| Formula | Symmetry | System | Theory | Density of electronic states g(E) within roughly 0.2 eV on either side of the Fermi level [states/eV per atom] |
|---|---|---|---|---|
| (11-20) CoCu$_5$Sn$_6$ surface | R-3, #148 | 7.0 Å thick layer | DFT (PBEsol) | 0.588 |